Computed values

HfVO4 (hafnium vanadium oxide) in C2/m, No. 12, under biaxial strain of +1.6% in the (001) plane
functional: r2SCAN
remark: doubtful
mh* (harmonic average over directions): 3.616 mₑ

LiNCO in R-3, No. 148
functional: PBEsol
mh* (harmonic average over directions): 2.839 mₑ

CsKI2O6 in Pm, +1.5% biaxial strain in the (001) plane, other dimensions held
functional: PBEsol
mh* (harmonic average over directions): 0.731 mₑ
energy difference ΔE with respect to the unstrained lattice: 1.150 meV/atom
⟨σ∥⟩ (tension positive): 0.915 GPa

BaPbSn2O6 (barium lead tin oxide) in Amm2, No. 38, +1% equibiaxial strain in (001), other strain components zero
functional: r2SCAN
remark: doubtful
mh* (harmonic average over directions): 1.348 mₑ

Al4N3P in Cm, No. 8
functional: TASK
mh* (harmonic average over directions): 0.400 mₑ
median optical excitation energy: 8.279 eV

IrAsS in Pmn2_1, No. 31
functional: r2SCAN
mh* (harmonic average over directions): 0.452 mₑ
median optical excitation energy: 4.378 eV

ZrPbP2O8 in C2/m, No. 12
functional: PBEsol
remark: doubtful
mh* (harmonic average over directions): 1.360 mₑ

α-magnesium sesquicarbide, +2% equibiaxial strain in (001), other strain components zero
functional: PBEsol
remark: doubtful
mh* (harmonic average over directions): 1.250 mₑ

Sn2H2Cl4 in P2_1/c, No. 14
functional: GLLB-SC
mh* (harmonic average over directions): 1.995 mₑ

La2AlLuO6 (lanthanum aluminum lutetium oxide) in Pm, No. 6, +1% uniaxial strain parallel to [001]
functional: PBEsol
remark: doubtful
mh* (harmonic average over directions): 2.293 mₑ

Mg2LaTaO6 in R-3, +3% uniaxial strain along [11-20]
functional: N12
remark: doubtful
mh* (harmonic average over directions): 2.871 mₑ

ordered SnSe0.5Te0.5 in Cm, No. 8
functional: rev-vdW-DF2
remark: doubtful: the gap is so narrow that the bands may be inverted
mh* (harmonic average over directions): 0.127 mₑ